Calculated properties

We ran r2SCAN meta-GGA on Mo₃Cr₃B₄ (Amm2, #38) and found that its largest sphere-integrated spin magnetic moment is 1.78 μB and its energy by which the best altermagnetic configuration is favored over the best non-altermagnetic one is -6.1 meV per magnetic atom. We ran r2SCAN meta-GGA on BiAlAsO₆ (P3̄1c, #163) and found that its width of the hyperbolic region is 0.04 eV and its mean imaginary part of the interband dielectric function from 800 to 2500 nm is 0.50. We ran r2SCAN meta-GGA on ZrPtCuSi₂ (I4̄m2, #119) and found that its reflectivity for light of wavelength 450 nm is 51 %, its reflectivity for light of wavelength 550 nm is 52 %, its reflectivity for light of wavelength 633 nm is 50 % and its reflectivity for light of wavelength 650 nm is 49 %. When Rh₅CuIn₄ (P4/mmm, #123) is calculated with r2SCAN meta-GGA, the ħω_p (intraband, unscreened) is 3.82 eV, the lowest of the three principal unscreened plasma energies is 3.04 eV, the energy of the lowest plasmon mode is 12.66 eV, the localised surface plasmon Q factor (−ε1/ε2) for 633 nm light is 0.10, the solar absorptance of an opaque sample is 43 % and the visible transmittance T_vis at a film thickness of 10 nm is 27 %. When Zr₂Ni₂Zn (P4/mbm, #127) is calculated with r2SCAN meta-GGA, the ratio of absorption cross-section to particle volume for a small sphere suspended in water at wavelengths of 400 to 700 nm is 13 μm²/μm³ and the ratio of absorption cross-section to particle volume for a small sphere suspended in water at wavelengths of 700 to 1350 nm is 5.0 μm²/μm³. When Y₃Sc₃CuTe₂ (P6̄2m, #189) is calculated with r2SCAN meta-GGA, the ε1 at 633 nm is 1.2 and the absorptive part ε2 of the complex permittivity for 633 nm light is 14. When TlCaTmBr₆ (P3̄1c, #163) is calculated with r2SCAN+rVV10, the density of states effective mass for electrons is 2.5 mₑ, the effective density of states in the conduction band at room temperature is 1e+20 per cm³, the gap to the next-higher conduction band is 0.00 eV, the effective hole mass is 0.80 mₑ, the DOS effective mass m*_DOS (holes) is 0.76 mₑ and the Nv at room temperature is 1.7e+19 per cm³. When 119Sn Mössbauer spectroscopy of Ca₄SnP (P4/mmm, #123) is calculated with r2SCAN meta-GGA, the Sn isomer shift relative to CaSnO₃ or SnO₂ is 1.75 mm/s, the Sn quadrupole splitting is -0.21 mm/s, the EFG tensor eigenvalue Vzz for Sn is 2.55 ×10²¹ V/m² and the ηQ(Sn) is 0.00. When MgHfZn₃ (Cmcm, #63) is calculated with r2SCAN meta-GGA, the wavelength at the reflectance minimum is 550 nm and the dip reflectivity R_dip is 56 %. When TaRu₆Ga₅ (Cmmm, #65) is calculated with r2SCAN meta-GGA, the ε1 at 633 nm is 10 and the absorptive part ε2 of the complex permittivity for 633 nm light is 11. When LaCo₂BC (Cmcm, #63) is calculated with r2SCAN meta-GGA, the largest sphere-integrated spin magnetic moment is 0.87 μB. We ran r2SCAN meta-GGA on triiron silicide (Fe₃Si) (Pm3̄n, #223) and found that its absorptive part of the interband relative permittivity at 3 eV is 12 and its absorptive part of the interband relative permittivity at 5 eV is 5.4. We ran r2SCAN meta-GGA on GdRuCu (Imma, #74) and found that its width of the hyperbolic region is 0.00 eV and its mean imaginary part of the interband dielectric function from 800 to 2500 nm is 39. We ran r2SCAN meta-GGA on SrZnF₄ (P2₁/c, #14) and found that its splitting of the top two valence bands is 0.00 eV. We ran HSE06 hybrid DFT on NiAl2O4 (P4122) and found that its largest absolute integrated magnetization in any Ni atomic sphere is 1.70 μB. When CoIr (I4₁/amd, #141) is calculated with r2SCAN meta-GGA, the EFG tensor eigenvalue Vzz for Co is 3.04 ×10²¹ V/m², the ηQ(Co) is 0.00, the Co NQCC (absolute value) is 30.9 MHz and the max. NQR freq. (Co) is 6.61 MHz.